DFT results

HfO$_{2}$ (hafnium oxide) in Pca2$_{1}$, polar o-phase (b < c < a setting), uniaxial tensile stress along [100], lateral stresses relaxed by r2SCAN meta-GGA -> minimum Hf–O distance at maximum stress among atoms that are neighbors in the unstrained crystal 2.03 angstrom, maximum Hf–O bond length at peak stress (bonds as defined in the unstrained crystal) 2.40 angstrom, shortest interatomic distance d(O–O) at the highest stress for pairs that were neighbours before straining 2.53 angstrom, maximum O-O distance at maximum stress among pairs that are neighbors at zero strain 2.54 angstrom